Calculated properties

We ran PBEsol with the dimer method on −1.2%-strained GaSb with one Tl atom knocked off its site and found that its return barrier E_b is 0.748 eV. When +2%-strained GaAs with one Tl atom knocked off its site is calculated with PBEsol with the dimer method, the return barrier E_b is 0.103 eV. We ran PBEsol with the dimer method on −1%-strained GaAs with one Ga atom knocked off its site and found that its return barrier E_b is 0.330 eV. When Cd knocked out of AlAs at +0.5% strain is calculated with PBEsol with the dimer method, the return barrier E_b is 0.253 eV. When Ga knocked out of Si at +1.5% strain is calculated with PBEsol with the dimer method, the return barrier E_b is 1.07 eV. When the Tl primary knock-on atom in InP is calculated with PBEsol with the dimer method, the return barrier E_b is 0.264 eV. When +0.2%-strained AlP with one Cd atom knocked off its site is calculated with PBEsol with the dimer method, the return barrier E_b is 0.314 eV. We ran PBEsol with the dimer method on Si primary knock-on atom in Si under +2% strain and found that its return barrier E_b is 0.810 eV.